Calculated properties

TaNi2B4 (Immm), at 1.5 GPa | SOGGA | density of states within about 0.2 eV of the Fermi level: 0.385 states/eV per atom
MnPt (Amm2) | PBEsol+DMFT (remark: not the ground state) | largest lasting moment of a d shell in the paramagnet: 3.962 μB | largest instantaneous moment of a d shell: 4.061 μB
YNb2Al4 (I4/mmm) | HSEsol | volume: 18 Å³ per atom
La2Sb2Te3 (R-3m) | DFT-LDA | elastic constant C33: 61.41 GPa | elastic constant C44: 12.66 GPa | Poisson's ratio (Hill average): 0.336 | longitudinal speed of sound in a polycrystal: 2.712 km/s | transverse speed of sound in a polycrystal: 1.347 km/s | elastic Debye temperature: 142.5 K
Mg4Au3In (R-3m) | DFT (r2SCAN) | bulk modulus: 78 GPa
Pt2Cu3Ga2 (R3m), [0001] axis strained by +3%, remaining dimensions unchanged | PET-OMat-S (machine-learned potential) | energy relative to the unstrained cell: 8.770 meV/atom | uniaxial stress, positive in tension: 6.354 GPa
Mg2Zr4CN (P-3m1) | DFT (PBEsol) | density of states within about 0.2 eV of the Fermi level: 0.748 states/eV per atom
SrMnIn3 (Pm-3m), +2% uniaxial strain along [001], other dimensions held | HLE16 | net magnetic moment: 0.0 μB per atom
Au2ZnGeSe4 (Pmn2_1) | PET-OMAD-S (machine-learned potential) | lowest optical phonon at the zone centre (negative if imaginary): 28.32 cm⁻¹
Sr2ZrO2Te2 (I4/mmm) | TASK | onset of strong absorption (10 per μm): 2.511 eV | reflectance at 589 nm: 21.90 % | refractive index at 589 nm: 2.730 | extinction coefficient at 589 nm: 0.263 | refractive index at 193 nm: 2.420 | extinction coefficient at 193 nm: 0.975
Ti2NiAl3 (Cmmm), cell parameters taken from Ti2PtAl3 | DFT (r2SCAN) | density of states within about 0.2 eV of the Fermi level: 0.716 states/eV per atom
LaYMn4Si4 (Cmmm) | r2SCAN+rVV10 | calculated band gap: 0.0 eV
VAu6Cu (P4/mmm) | DFT (r2SCAN) | net magnetic moment: 0.0 μB per atom
CrO3 (chromium(VI) oxide) (Pm-3m) | LDA+SOC (remark: not the ground state) | density of states within about 0.2 eV of the Fermi level: 1.697 states/eV per atom | largest spin moment on one atom: 0.003 μB
Rb2KAs (P6_3/mmc), (0001)-plane biaxial strain: +0.5% | hybrid DFT (HSE06) | calculated band gap: 0.5 eV
La2CF2 (R-3m) | r2SCAN+D3(BJ) (remark: doubtful: two programs disagree under rev-vdW-DF2) | hole mass (harmonic mean over directions): 2.008 m_e
Sc2MnCuSi4 (Amm2) | SevenNet-l3i5 (machine-learned potential) | volume: 15 Å³ per atom
Hf5MoCo4 (P4/mmm) | SevenNet-l3i5 (machine-learned potential) | bulk modulus: 163 GPa
Fe3PdNi12 (P4/mmm) | DFT (PBEsol) | calculated band gap: 0.0 eV
Ba2SrTi3O9 (Cm), +4.5% shear, axes [001] and [100] | optB88-vdW | mean electron effective mass: 0.88 electron masses
ferroelectric lithium tantalate (R3c), +3.38% shear, axes [0001] and [11-20] | DFT (r2SCAN) (remark: doubtful) | hole mass (harmonic mean over directions): 1.994 m_e
BaZrNi2Sb2 (R3m) | DFT (r2SCAN) | density of states within about 0.2 eV of the Fermi level: 0.297 states/eV per atom
Sc6CuTeSe (P-62m) | MACE-MPA-0 (machine-learned potential) | formation energy: -0.7 eV per atom
Ti2Ni6B (Fm-3m) | TM | formation energy: -0.3 eV per atom